First-principles data

A surface Si atom (bonded to 3 Co and 2 Si, and to Cl and W of the adsorbate; 0.1 Å below the adsorbate-free surface's top heavy atom) beside intact adsorbed WOCl4 on bare CoSi2(111), ending in a Si-Co-Si trilayer (coverage 0.91 per nm²) was studied in r²SCAN+rVV10 (remark: partly dissociated, with a bond stretched by over 18%; at best metastable, as a reacted form is lower), where its shortest Si–Co bond equals 2.20 Å, its longest Si-Co bond distance equals 2.35 Å, its Si-Si bond length (min) equals 2.50 Å, its maximum bond distance r_max(Si–Si) equals 2.58 Å, its Si(surface)-Cl(adsorbate) bond distance equals 2.41 Å and its Si(surface)-W(adsorbate) bond distance equals 2.52 Å.